First-principles data

optB88-vdW//rev-vdW-DF2 run on Al/Ni-terminated NiAl(110) with adsorbed H2O (remark: the same calculation in rev-vdW-DF2 missed its lab check on binding energies) finished: free energy of adsorption with harmonic vibrational contributions at 200 °C and 10 Pa = 0.53 eV, free energy of adsorption with harmonic vibrational contributions at 300 °C and 10 Pa = 0.74 eV, free energy of adsorption with harmonic vibrational contributions at 400 °C and 10 Pa = 0.95 eV
RPBE on rescaled rev-vdW-DF2 geometries run on substitutional Ag on the Si site 3.5 Å below the Ni-terminated δ-Ni2Si(100) surface, axes b < a < c (remark: the same calculation in rev-vdW-DF2 missed its lab check on pure metals; the clean slab may be magnetic) finished: formation energy of substitutional Ag on the Si site (referenced to the elemental solids) = 2.72 eV